First-principles data

| crystal | space group | method | result |
|---|---|---|---|
| nickel(II) selenate | Cmcm | r2SCAN+DMFT at 600 K, paramagnetic | largest instantaneous local magnetic moment along one axis from DMFT 1.91 μB; maximum single-axis long-lived local moment of the paramagnetic phase from DMFT 1.88 μB; paramagnetic bandgap E_g calculated with DMFT 4.5 eV |
| manganese orthotitanate | P4_322 | PBEsol+DMFT at 600 K, paramagnetic | largest instantaneous local magnetic moment along one axis from DMFT 4.84 μB; maximum single-axis long-lived local moment of the paramagnetic phase from DMFT 4.83 μB |
| SrPbMnS4 | Fdd2 | PBEsol+DMFT at 600 K, paramagnetic | largest instantaneous local magnetic moment along one axis from DMFT 4.74 μB; maximum single-axis long-lived local moment of the paramagnetic phase from DMFT 4.71 μB; paramagnetic bandgap E_g calculated with DMFT 1.31 eV |
| Rb2Mn3S4 | Ibam | r2SCAN+DMFT at 600 K, paramagnetic | largest instantaneous local magnetic moment along one axis from DMFT 4.72 μB; maximum single-axis long-lived local moment of the paramagnetic phase from DMFT 4.69 μB; paramagnetic bandgap E_g calculated with DMFT 2.72 eV |
| sodium tetratitanate | C2/m | PBEsol+DMFT at 600 K, paramagnetic | largest instantaneous local magnetic moment along one axis from DMFT 1.20 μB; maximum single-axis long-lived local moment of the paramagnetic phase from DMFT 0.00 μB |
| NaV2O4 | Pmmn | PBEsol+DMFT at 600 K, paramagnetic | largest instantaneous local magnetic moment along one axis from DMFT 2.14 μB; maximum single-axis long-lived local moment of the paramagnetic phase from DMFT 1.87 μB; paramagnetic bandgap E_g calculated with DMFT 0.29 eV |
| ZrV3O9 | Cc | PBEsol+DMFT at 600 K, paramagnetic | largest instantaneous local magnetic moment along one axis from DMFT 1.58 μB; maximum single-axis long-lived local moment of the paramagnetic phase from DMFT 0.84 μB; paramagnetic bandgap E_g calculated with DMFT 0.41 eV |
| CaCu3Ni4O12 | Im-3 | r2SCAN+DMFT at 600 K, paramagnetic | largest instantaneous local magnetic moment along one axis from DMFT 1.26 μB; maximum single-axis long-lived local moment of the paramagnetic phase from DMFT 0.35 μB; paramagnetic DMFT band gap 0.0 eV |
| Ni2Mn3O8 | C2/m | PBEsol+DMFT at 600 K, paramagnetic | largest instantaneous local magnetic moment along one axis from DMFT 3.13 μB; maximum single-axis long-lived local moment of the paramagnetic phase from DMFT 2.94 μB; paramagnetic bandgap E_g calculated with DMFT 2.21 eV |